First-principles data

| crystal | case | theory | remark | result |
|---|---|---|---|---|
| Ge(111), with one H on each top Ge atom | etch step (*Ge)SiH2F → *GeH + SiHF(g) (SiHF leaving), 1.25 nm² cell | RPBE//r2SCAN+rVV10 | r2SCAN+rVV10 missed its lab check on desorption | reaction energy (to the separated products) 2.05 eV |
| H/Ru(0001) (1 ML, fcc hollow) | C atom (in a molecule with no bond to the surface; bonded to 3 H and O; 7.3 Å above the adsorbate-free surface's top heavy atom) of intact adsorbed Hf(OMe)4, adsorbed at an areal density of 0.99/nm² | r2SCAN ΔSCF on r2SCAN+rVV10 geometries | its lab check passed, but had no case like this; the hole is probably overscreened in this small cell; a charge-transfer final state, so the main line may lie higher | core-level C 1s binding energy (from the Fermi level, calibrated to one measured line) 287.55 eV |